DFT results

Q: What does revPBE0 give for orthorhombic KNbO₃ (+3% shear strain between [001] and [100]) (remark: doubtful: the cells may differ in a second way, such as a distortion that only some of them made, so their differences needn't come from the stated change)?
A: The calculated band gap is 4.42 eV.

Q: What does HSE06+D3 give for S [Cmme]?
A: The density is 2.046 g/cm³, the mean distance to the nearest neighbour is 1.860 Å, the lattice constant a is 3.850 Å, the lattice constant b is 10.11 Å, the lattice constant c is 5.350 Å and the mean distance from the S site to its first shell of neighbours is 1.860 Å.
When S (Fddd) is measured, the density is 2.06 g/cm³ (293 K).